DFT results

* LiMnP4O12 (P1): HSE theoretical smallest direct band-gap energy Eg,dir 3.40 eV
* Li2BaMg(PO4)2 (P-3): GW (G0W0@r2SCAN) theoretical smallest direct band-gap energy Eg,dir 9.45 eV, renormalisation factor Z at the valence-band maximum 0.81, quasiparticle weight at the conduction band minimum 0.87, theoretical E_gap with SO coupling 9.36 eV, theoretical lowest direct bandgap including spin-orbit interaction 9.43 eV
* BaMn(CO3)2 (R-3): HSE theoretical smallest direct band-gap energy Eg,dir 5.15 eV
* MnZrSnO6 (P42nm): HSE theoretical smallest direct band-gap energy Eg,dir 2.72 eV, theoretical E_gap with SO coupling 2.72 eV
* CsMnInCl4 (P21/m): HSE theoretical smallest direct band-gap energy Eg,dir 3.60 eV
* SrMgSbF (P4/nmm): HSE theoretical smallest direct band-gap energy Eg,dir 1.71 eV, theoretical E_gap with SO coupling 1.50 eV, theoretical lowest direct bandgap including spin-orbit interaction 1.50 eV
* CaAgTi(PO4)3 (R3c): r²SCAN theoretical smallest direct band-gap energy Eg,dir 0.92 eV
* KWCl6 (C2/c): HSE theoretical smallest direct band-gap energy Eg,dir 1.38 eV
* RnF4 (P21/c): HSE theoretical smallest direct band-gap energy Eg,dir 4.51 eV, theoretical E_gap with SO coupling 4.41 eV, theoretical lowest direct bandgap including spin-orbit interaction 4.65 eV
* HgCdGe2O6 (C2/c): HSE theoretical smallest direct band-gap energy Eg,dir 3.23 eV, theoretical E_gap with SO coupling 3.09 eV, theoretical lowest direct bandgap including spin-orbit interaction 3.20 eV
* CsKZnSn (P21/m): r²SCAN theoretical smallest direct band-gap energy Eg,dir 0.31 eV, theoretical E_gap with SO coupling 0.27 eV
* Li8AmO6 (R-3): HSE theoretical smallest direct band-gap energy Eg,dir 2.71 eV